Computed values

Calculations on O2 on Ta(110) with 1/4 ML O* with HSE06 (our DFT code) yield an activation barrier for dissociation of O2 of 0.059 eV, a dissociative adsorption energy of O2 of -9.50 eV and a work function before O2 adsorption of 4.47 eV.
With r2SCAN (VASP), we obtain for O2 on Pd(111) with 1/4 ML O* an activation barrier for dissociation of O2 of 0.52 eV, a dissociative adsorption energy of O2 of -1.33 eV and a work function before O2 adsorption of 5.78 eV.
With PET-MAD (a learned potential), we obtain for O2 on O-covered Re(0001) (θO = 3/4 ML) at a strain of +2% an activation barrier for dissociation of O2 of 0.00 eV and a dissociative adsorption energy of O2 of -7.76 eV.
With PET-MAD (a learned potential), we obtain for O2 on an Os monolayer on Cu(111) under +4% strain with 3/4 ML of preadsorbed O an activation barrier for dissociation of O2 of 0.00 eV and a dissociative adsorption energy of O2 of -4.72 eV.